Computed values

Formula & Symmetry & Case & Functional & Remark & Result \\
\hline
V_O defect in amorphous In-Ga-Zn oxide, In/Ga/Zn = 1/1/4 & - & averaged over 3 O sites, each coordinated by 1 In, 1 Ga and 1 Zn & DFT-HSE06 & a learned potential made the glass; not checked against measurements & lowest single-hop migration barrier of the vacancy in charge state +2 0.60 eV \\
reduced-density amorphous InGaZnO4 (ρ = 5.53 g cm⁻³) & - & In atom (bonded to 5 O; 2.97 Å from the defect) at an O vacancy holding one H (charge -1; as H on metal; the missing O was bonded to 3 In and 1 Ga; nearest metals Ga at 2.0 Å, In at 2.2 Å, In at 2.3 Å, In at 2.7 Å and In at 3.0 Å) & LAK on r²SCAN geometries & such values missed their lab check, which had only other elements; a learned potential made the glass; metals trap two of the electrons, and in HSE06 such forms are almost never as stable as charge +1 & QCC C_Q for In-115 161 MHz \\
polar orthorhombic (Pca21) ZrO2 with Mg on 3.12% of the cation sites and compensating vacancies on 1.56% of the O sites & - & (111) film at +2% biaxial strain, one quasi-random Zr31MgO63 cell, uniform polarization reversal through the tetragonal structure & HSE06 on r²SCAN+rVV10 geometries & - & calculated bandgap energy (at the transition state) 5.48 eV \\
tetragonal (P42/nmc) HfO2 with Ca on 3.12% of the cation sites and compensating vacancies on 1.56% of the O sites & - & clamped to the polar phase's (111) plane at +2% biaxial strain, in its own lowest orientation, one quasi-random Hf31CaO63 cell & DFT-r2SCAN & not checked against measurements; the tetragonal cell is distorted, and is tetragonal only on average & average high-frequency dielectric constant ε∞ 4.62 \\
the gas-phase dissociative ionization e⁻ + HfCl4(PH3) → HfCl4 + PH3⁺ + 2 e⁻ & - & - & B2GP-PLYP-D3(BJ)//ωB97X-D3(BJ) & not checked against measurements & thermochemical onset at 0 K 10.20 eV \\
silicon nitride & - & primary knock-on nitrogen atom, beta-Si3N4 lattice, 182 atoms, 0 K, site with 3 Si nearest neighbours and on no triad axis, knock-on direction ca. 3° off one outgoing bond vector, 3° from a direct hit on a bonded atom and 90° from the c axis, extrapolating to pass 0.1 Å from a Si site after 1.7 Å, single run at recoil energy 46.9 eV & r²SCAN molecular dynamics & - & displacement of the primary knock-on atom from its lattice site at 2.66 fs 0.64 Å; displacement of the primary knock-on atom from its lattice site at 3.6 fs 0.79 Å; displacement of the primary knock-on atom from its lattice site at 5.36 fs 0.83 Å; displacement of the primary knock-on atom from its lattice site at 8.17 fs 0.60 Å; displacement of the primary knock-on atom from its lattice site at 12.01 fs 0.31 Å; displacement of the primary knock-on atom from its lattice site at 17.83 fs 0.73 Å \\
CH3F on Cu(111) & - & - & r²SCAN+rVV10//rev-vdW-DF2 & the same calculation in rev-vdW-DF2 missed its lab check on binding energies & Gibbs free energy change on adsorption (harmonic) at 200 °C and 10 Pa 0.70 eV; Gibbs free energy change on adsorption (harmonic) at 300 °C and 10 Pa 0.89 eV; Gibbs free energy change on adsorption (harmonic) at 400 °C and 10 Pa 1.07 eV \\
rutile-based superlattice of TiO2 and GeO2 layered parallel to the (110) plane & - & period of 1 + 3 cation planes, relaxed to zero stress & r²SCAN+rVV10 & not checked against measurements & energy above the phase-separated mixture of 0.25 rutile TiO2 and 0.75 rutile GeO2 28.3 meV per formula unit \\
gas-phase dissociation tBu-dad⁺ → (CH3)3CNCHCHNC(CH2)(CH3)2⁺ (rearranged) + H & - & parent molecule: 1,4-di-tert-butyl-1,4-diazabutadiene & ωB97M-V//ωB97X-D3(BJ) & not checked against measurements; the ion is at best metastable & dissociation energy D_0 0.47 eV \\
the reaction Mo(CO)* → Mo* + CO* on Mo/N-terminated β-Mo2N(001) & - & - & harmonic transition-state theory on RPBE//rev-vdW-DF2 & an earlier saddle may be higher & base-10 logarithm of the forward reaction rate constant in s⁻¹ at 200 °C 9.0; base-10 logarithm of the forward reaction rate constant in s⁻¹ at 300 °C 9.7; base-10 logarithm of the forward reaction rate constant in s⁻¹ at 400 °C 10.3; log10 kb (s⁻¹ per site, unit coverages) at 300 °C 10.6 \\
Si-substituted wurtzite Al0.75Sc0.25N (cation-site fraction 6.25%) with compensating cation vacancies (cation-site fraction 2.08%) & - & single-domain (0001) epitaxial film, +3% biaxial strain, alloy modeled by one Al32Sc12Si3N48 SQS & DFT-PBEsol & not checked against measurements & piezoelectric tensor component e31 -0.47 C m⁻²; piezoelectric tensor component e15 -0.09 C m⁻²; thin-film piezoelectric stress constant e31,f (clamped) -4.50 C m⁻² \\
gas-to-solid reaction forming one TiSi2(s) from TiCl4(g) and 8 SiH3Cl(g), with 6 SiCl2(g) and 12 H2(g) as by-products & - & - & rev-vdW-DF2 & this method missed its lab check, putting depositions too far uphill & electronic energy of reaction 7.57 eV; Gibbs free energy change at 200 °C for gaseous reactants and products each at 1 bar 1.69 eV; Gibbs free energy change at 300 °C for gaseous reactants and products each at 1 bar 0.61 eV; Gibbs free energy change at 400 °C for gaseous reactants and products each at 1 bar -0.49 eV \\
P substituting for Al at the coincidence interface of Al-terminated θ-CuAl2(001) with TiN(001) & - & 0.72 nm² of interface per solute atom, surface cell ratio 1:4, relative rotation 0°, residual TiN strain 0.3% / 0.3% & DFT-r2SCAN & not checked against measurements; an idealized interface, with no sites tried inside the TiN & energy to move a solute from a substitutional site in bulk CuAl2 to the CuAl2 fracture surface (negative if bound) -0.53 eV \\
the gas-phase dissociative ionization e⁻ + BaCl → Ba⁺ + Cl + 2 e⁻ & - & - & CCSD(T)//ωB97X-D3(BJ) & not checked against measurements & thermochemical onset at 0 K 9.72 eV \\
cristobalite-like germanium diselenide & #122 & Se-site H & r²SCAN+rVV10 with HSE06 band edges & this method missed its lab check & highest thermodynamically stable charge state 1 e; lowest value of q among the stable charge states -1 e \\
AlN2Ti & #141 & Al-site Pt, ordered alloy & DFT-r2SCAN & not checked against measurements & E_sol(Pt), μ_Pt = E_bulk(Pt), μ_Al = E_bulk(Al) 5.84 eV \\
CH3NH2* on mixed Ru/Si-terminated RuSi(110) (CsCl structure) & - & - & r²SCAN+rVV10//rev-vdW-DF2 & the same calculation in rev-vdW-DF2 missed its lab check & adsorbate binding energy (negative = attractive) -1.28 eV; formation energy w.r.t. CH4(g) + NH3(g) + H2(g) -0.13 eV \\
aqueous hydrolysis step [SbF3(OH)]⁻ + H2O → [SbF3(OH)2]²⁻ + H⁺ & - & - & LC-ωPBE-D3(BJ)/SMD//B3LYP-D4 with no outer waters and a literature proton hydration energy & the same calculation in ωB97M-V/SMD missed its lab check; the method's mean absolute error on like measurements is 4.1 log units & pKa value at 25 °C 21.7 \\
bare Au(111) substrate & - & ordered monolayer of the thiol C11H25NS (R-SH → RS* + ½ H2, R = 11-aminoundecyl), 2-molecule cell, 3.92 molecules/nm² & rev-vdW-DF2 & this kind of calculation missed its lab check; without the metal adatoms that real thiolates bind; such changes were mostly too negative; without the herringbone reconstruction & ΔΦ -1.15 eV \\
2H-MoS2 (P63/mmc) with 12.5% of the Mo atoms replaced by V (2.3×10²¹ cm⁻³) & - & bulk layered material, ordered neutral dopants, lattice constants fixed at pristine r2SCAN+rVV10 values, SOC neglected & HSE06 on r²SCAN+rVV10 geometries & this method missed its lab check & optical mass for E ∥ c in the rigid-band model of the undoped crystal at matched hole density 1.16 m_0; m*_opt ⊥ c (rigid-band model of the undoped host at the same hole density) 0.786 m_0 \\
wurtzite gallium(III) nitride & #186 & H in an interstitial position, charge -1, atom: Ga with 1 H at 1.82 Å and 4 N at 1.97 to 2.03 Å, 1.8 Å from the defect & PBEsol ΔSCF on r²SCAN geometries & such values missed their lab check, which had only other elements & Ga 2p BE shift vs. pristine crystal -0.72 eV \\
clean ruthenium (0001) surface & - & reaction HfCl4 → HfCl3* + Cl* at a full inhibitor layer of hexafluoroacetylacetone (enol) (bound by Hhfac → C5HO2F6* + ½ H2; 2.5 per nm²), 1.57 nm² periodic slab model & r²SCAN+rVV10 & the inhibitors move aside, over an unknown barrier & r‡(Hf–Cl) for the reacting atoms 3.12 Å; r‡(Hf–Ru) for the reacting atoms 3.98 Å; r‡(Cl–Ru) for the reacting atoms 2.62 Å \\
SiMeCl3 adsorbed on amorphous Al2O3 with 7.2 OH per nm² & - & coverage 0.90 per nm², reacted: split into SiCH3Cl2 (on O) and Cl (unbound), 1 Si-Cl bond opened & ωB97M-V//r²SCAN+rVV10 & not checked against measurements; one small patch, and a learned potential made the glass; the surface is metastable, as it has a lower form; other products may be lower & E_ads for reactive adsorption from the gas phase (negative if exothermic) -1.94 eV \\
wurtzite aluminum nitride & #186 & Al-site Hf neighboring N-site O, lowest-energy structure taken separately for each charge & DFT-HSE06 & not checked against measurements & P_min (q = 0), lowest principal value of the elastic dipole tensor Pij (P > 0 for expansion) 8.7 eV; middle principal value of the elastic dipole tensor Pij at q = 0 (positive = expands the crystal) 15.5 eV; largest principal value of the elastic dipole tensor in charge state 0 (positive for lattice expansion) 23.3 eV \\